DFT results

formula	space group	theory	real part of the refractive index	Δn	experiment
Zn2Ge3O8	#212	r2SCAN, of the electrons alone, at long wavelengths	1.920	0.000	-
HfGeS3	#62	r2SCAN, of the electrons alone, at long wavelengths	2.683	0.452	-
LaLuO3	Pnma	HSEsol, of the electrons alone, at long wavelengths	2.031	0.051	-
ZrSi2O6	#15	r2SCANh, of the electrons alone, at long wavelengths	1.692	0.048	-
MnInAlS4	Pnma	PBEsol+U, on the structure from r2SCAN, of the electrons alone, at long wavelengths	2.717	0.022	-
hafnium oxysulfide	#198	r2SCAN, of the electrons alone, at long wavelengths	2.554	0.000	-
Aurivillius-phase strontium bismuth tantalate	#36	HSE06, of the electrons alone, at long wavelengths	2.190	0.025	SrBi2Ta2O9 (Cmc21): refractive index = 2.25 (film, at 1064 nm)
Li5NCl2	#166	r2SCAN, of the electrons alone, at long wavelengths	1.840	0.021	-
InYTe2	#166	HSE06, of the electrons alone, at long wavelengths	3.079	0.219	-
ordered BeTe0.5Se0.5	#122	r2SCAN, of the electrons alone, at long wavelengths	2.514	0.004	-
CrScTeO6	#150	HSE06, on the structure from r2SCAN, of the electrons alone, at long wavelengths	2.030	0.097	-
aluminum tantalate	#12	r2SCAN, of the electrons alone, at long wavelengths	1.910	0.087	-
ZrMoO5	C2/c	HSE06, of the electrons alone, at long wavelengths	1.826	0.149	-
ordered Mg0.75Zn0.25Te	#121	r2SCAN, of the electrons alone, at long wavelengths	2.355	0.001	-
AgFeV2O7	P-1	HSE06, on the structure from r2SCAN+U, of the electrons alone, at long wavelengths	2.163	0.082	-
Ag2MgGeSe4	Pc	r2SCANh, of the electrons alone, at long wavelengths	2.488	0.044	-